{"formula": "GaAl3BAs5", "sg": "R3m", "xc": "PBEsol", "Debye temperature derived from elastic moduli [K]": 382.5}
{"formula": "GaSbTe3", "sg": "P21/m", "xc": "PBEsol", "atomic volume [Å3/atom]": 30.0}
{"formula": "BaSr2HfSn2O9", "sg": "P3m1", "xc": "r2SCAN", "remark": "without LO-TO splitting", "highest phonon wavenumber at q = 0 (without LO–TO splitting) [cm⁻¹]": 827}
{"formula": "ordered In0.6Ga0.4P0.6As0.4", "sg": "Imm2", "xc": "MACE-MPA-0+D3(BJ) (machine-learned potential)", "atomic volume [Å3/atom]": 24.7}
{"formula": "Ba6SrMg2Ca3", "sg": "Imm2", "xc": "r2SCAN", "calculated band gap [eV]": 0.00}
{"formula": "NbNiRhAl3", "sg": "I4/mmm", "xc": "HSE06", "atomic volume [Å3/atom]": 13.8}
{"formula": "Ba2O2Te", "sg": "C2/m", "xc": "HSE06", "E_f [eV/atom]": -1.87}
{"formula": "Nb2Pd", "sg": "Fmmm", "xc": "r2SCAN", "remark": "without LO-TO splitting", "highest phonon wavenumber at q = 0 (without LO–TO splitting) [cm⁻¹]": 230}
{"formula": "KCu4P3", "sg": "R-3m", "xc": "PBEsol", "lowest optical phonon frequency at Γ (imaginary shown as negative) [cm⁻¹]": 68.25}
{"formula": "Hf2ZrGa3Al6", "sg": "Fmmm", "case": "2 GPa", "xc": "PBEsol", "atomic volume [Å3/atom]": 16.7}
{"formula": "Zr6CO5", "sg": "P4/mmm", "xc": "SevenNet-l3i5 (machine-learned potential)", "atomic volume [Å3/atom]": 13.3}
{"formula": "Ba2PbF6", "sg": "Immm", "case": "+1.6% biaxial (010) strain at constant perpendicular cell length", "xc": "HSE06", "calculated band gap [eV]": 6.32}
{"formula": "YNiAl2", "sg": "Cmcm", "xc": "PBEsol", "electron-phonon resistivity at 300 K [μΩ-cm]": 22.2}
{"formula": "Zr2ZnAgIn2", "sg": "P-6m2", "xc": "PBEsol", "density of electronic states g(E) within roughly 0.4 eV on either side of the Fermi level [states/eV per atom]": 0.559, "frequency of the highest optical mode at Γ in the computed cell [cm⁻¹]": 218.1}
{"formula": "HgCd4SeTe4", "sg": "R3m", "case": "+1.5% biaxial strain in the (0001) plane", "xc": "PBEsol", "remark": "doubtful: the gap is so narrow that the bands may be crossed or inverted", "calculated band gap [eV]": 0.06}
{"formula": "YGe2", "sg": "P21/m", "xc": "r2SCAN", "remark": "doubtful", "density of electronic states g(E) within roughly 0.4 eV on either side of the Fermi level [states/eV per atom]": 0.362}
{"formula": "YGaAl2N4", "sg": "Pmm2", "xc": "r2SCAN+D3(BJ)-ATM", "atomic volume [Å3/atom]": 12.2}
{"formula": "YNb2Ru3", "sg": "P4/mmm", "xc": "r2SCAN", "a-axis lattice constant [Å]": 3.160, "c-axis lattice parameter [Å]": 10.38, "calculated density [g/cm^3]": 9.263, "average nearest-neighbor distance ⟨dNN⟩ [Å]": 2.734, "average distance from Y to its 14 nearest neighbors [Å]": 3.178}
{"formula": "Sb4Se3", "sg": "Pnma", "xc": "HSE06+D3(BJ)", "lowest optical phonon frequency at Γ (imaginary shown as negative) [cm⁻¹]": 20.60}
{"formula": "ordered CuIn0.5Al0.5Se1.5S0.5", "sg": "P1", "xc": "HISS", "K0 [GPa]": 68}
{"formula": "NbRu3Co2", "sg": "P-6m2", "xc": "r2SCAN+rVV10", "density of electronic states g(E) within roughly 0.2 eV on either side of the Fermi level [states/eV per atom]": 1.127, "near-EF spin polarization [%]": -1.44, "maximum local spin moment [μ_B]": 1.753}
{"formula": "Ga7As6Sb", "sg": "I-4m2", "xc": "PBEsol", "lowest optical phonon frequency at Γ (imaginary shown as negative) [cm⁻¹]": 41.77, "directionally averaged lattice thermal conductivity κL at 300 K [W/m·K]": 20.10, "phonon thermal conductivity perpendicular to the c-axis at 300 K [W/m·K]": 23.23, "κl,avg (300 K, no isotope scattering) [W/m·K]": 20.44}
{"formula": "Nb2InC", "sg": "R3m", "xc": "r2SCAN", "density of electronic states g(E) within roughly 0.2 eV on either side of the Fermi level [states/eV per atom]": 0.417, "average vF [10⁵ m/s]": 4.619}
{"formula": "SrHfPd2", "sg": "P4/mmm", "xc": "optB86b-vdW", "lowest optical phonon frequency at Γ (imaginary shown as negative) [cm⁻¹]": 66.96}